Simulation summary

With hybrid DFT (HSE06), we obtain for PbTiSr3O7 (No. 107) an electron effective mass of 0.47 m_e.

With hybrid DFT (HSE06), we obtain for Ge4SiC3 (No. 160) a computed band gap of 0.00 eV.

With DFT (r2SCAN), we obtain for Rh5Ta (No. 65) (ε_biax = +1% in the (010) plane) a longest distance from Rh to its first shell of neighbours of 2.783 Å and a strain normal to the (010) plane of -0.943 %.

With N12, we obtain for FeMnGe2 (No. 123) (ε_biax = -2.25% in the (100) plane) (remark: doubtful: the cell isn't fully relaxed) a magnetic moment of 0.14 μB/atom.

With DFT-PBEsol, we obtain for PdZn3Au10W2 (No. 38) (-1.5% biaxial (001) strain at constant perpendicular cell length) a computed band gap of 0.00 eV.

Calculations on Cu2Co5Ru (No. 187) with DFT-PBEsol yield a magnetic moment of 0.98 μB/atom.

With DFT-PBEsol, we obtain for Ni3Fe8Mn (No. 47) (under 10 GPa) a volume of 10.6 Å³/atom.

With DFT (LDA), we obtain for Ni2Co3Ir (No. 38) a computed band gap of 0.00 eV.